Calculated properties

Calculations on Hg3Zn4Te7 in R3m (R3m order with 43% unlike pairs) with r2SCAN yield an electron effective mass m* of 0.05 m_e.

With HSE12s, we obtain for CaCu2Se2 in P-3m1, no. 164 (cell parameters taken from CaCu2S2) a calculated electronic band gap of 2.58 eV.